| Compound | Space group | Method | Result |
|---|---|---|---|
| Ba2Sr3Pd2 | C2/m, No. 12 | r2SCAN meta-GGA | mean Bader charge (Ba) 0.79 e; mean Bader charge (Sr) 0.85 e; mean Bader charge (Pd) -2.06 e |
| C16H40As2N2Se6 | P-1, No. 2 | r2SCAN+rVV10 | mean Bader charge (C) 0.10 e; mean Bader charge (H) 0.04 e; mean Bader charge (As) 0.49 e; mean Bader charge (N) -0.99 e; mean Bader charge (Se) -0.41 e |
| Na2Pb3CeSe6 | C2/m, No. 12 | r2SCAN+rVV10 | mean Bader charge (Na) 0.85 e; mean Bader charge (Pb) 0.97 e; mean Bader charge (Ce) 1.83 e; mean Bader charge (Se) -1.07 e |
| AgNiF3 | R-3c | r2SCAN+U | mean Bader charge (Ag) 0.80 e; mean Bader charge (Ni) 1.50 e; mean Bader charge (F) -0.77 e |
| HfFeNiAl | F-43m, No. 216 | r2SCAN meta-GGA | mean Bader charge (Hf) 1.42 e; mean Bader charge (Fe) -1.24 e; mean Bader charge (Ni) -1.43 e; mean Bader charge (Al) 1.26 e |
| SrCaPdO3 | Imm2, No. 44 | r2SCAN meta-GGA | mean Bader charge (Sr) 1.55 e; mean Bader charge (Ca) 1.57 e; mean Bader charge (Pd) 0.72 e; mean Bader charge (O) -1.28 e |
| RbCaSb | P4/nmm, No. 129 | r2SCAN+rVV10 | mean Bader charge (Rb) 0.74 e; mean Bader charge (Ca) 1.36 e; mean Bader charge (Sb) -2.10 e |
| LiMgIn2Br5 | Cmc21, No. 36 | r2SCAN+rVV10 | mean Bader charge (Li) 0.89 e; mean Bader charge (Mg) 1.72 e; mean Bader charge (In) 0.74 e; mean Bader charge (Br) -0.82 e |
| MnPt2Cu | I4/mmm | r2SCAN meta-GGA | mean Bader charge (Mn) 1.05 e; mean Bader charge (Pt) -0.67 e; mean Bader charge (Cu) 0.29 e |
| V2Mo2C3 | C2/m, No. 12 | r2SCAN meta-GGA | mean Bader charge (V) 1.43 e; mean Bader charge (Mo) 0.97 e; mean Bader charge (C) -1.60 e |
| Ba9Ca3Mo4N16 | P21, No. 4 | r2SCAN meta-GGA | mean Bader charge (Ba) 1.42 e; mean Bader charge (Ca) 1.50 e; mean Bader charge (Mo) 2.06 e; mean Bader charge (N) -1.59 e |
| SrLaO2Br | Cmcm, No. 63 | r2SCAN meta-GGA | mean Bader charge (Sr) 1.59 e; mean Bader charge (La) 2.02 e; mean Bader charge (O) -1.38 e; mean Bader charge (Br) -0.84 e |